DFT results

Calculations on Ba3MgTa2O9 (barium magnesium tantalum oxide) in P-3m1 with r²SCANh yield a calculated electronic band gap of 4.74 eV.
With DFT-r2SCAN, we obtain for NiScAs in P6_3/mmc (no spin) a modulus of elasticity in shear of 66 GPa and a modulus of elasticity in tension of 170 GPa.
Calculations on CaMg2(SO4)3 in P63/m (start: r²SCAN) with G₀W₀@r²SCAN yield a lowest direct E_g^QP (G0W0 from r2SCAN) of 9.85 eV and a direct QP gap minus fundamental QP gap (G_0W_0 from r2SCAN) of 0.10 eV.
Calculations on Mn2SmSiC in Cmcm with DFT-PBE yield a mass per unit volume of 7.03 g/cc, a decomposition energy (negative if stable) of -56 meV/atom and a DOS at E_F of 0.59 per eV per atom.
Calculations on KCrO2 (potassium chromite) in P6_3/mmc with DFT-PBE yield a net spin moment of 0.00 μB per atom.
With HSEsol, we obtain for Au2TlCsBr6 in I-4m2 an E_f of -0.71 eV per atom.
With DFT-r2SCAN, we obtain for Mo2FeBaO8 in P-3m1 a mass per unit volume of 4.22 g/cc, a decomposition energy (negative if stable) of 47 meV/atom and an atomization energy per atom of 5.69 eV per atom.
Calculations on Ni4ThCa in F-43m with DFT-PBEsol yield an E_f of -0.32 eV per atom.
With r²SCAN+D4, we obtain for IrPTe in P2_13 a net spin moment of 0.00 μB per atom.
With the learned potential PET-OMATPES, at its own relaxed structure and not DFT's, we obtain for Na2PbFeO5H in C2/m a MLIP-relaxed volume of 11.55 Å³/atom, an E_f (MLIP energies, MLIP-relaxed geometries) of -1.417 eV per atom and a machine-learned force field energy above the hull of competing phases at MLFF-optimised geometries of 27 meV/atom.
Calculations on CuCaAs in P6_3/mmc with r²SCAN with spin-orbit coupling yield a valence-band-edge spin splitting calculated with r²SCAN of 0.000 meV, a r2SCAN Rashba coefficient α_R at the valence band maximum of 0.00 eV Å, a conduction-band-edge spin splitting calculated with r²SCAN of 0.000 meV, a Rashba parameter at the conduction band minimum (r2SCAN) of 0.00 eV Å and a valence-band-edge valley splitting calculated with r²SCAN of 0.000 meV.
Calculations on WTaB in P4/mbm with DFT-r2SCAN yield a mass per unit volume of 16.10 g/cc, a decomposition energy (negative if stable) of 133 meV/atom, an atomization energy per atom of 7.85 eV per atom and a DOS at E_F of 0.31 per eV per atom.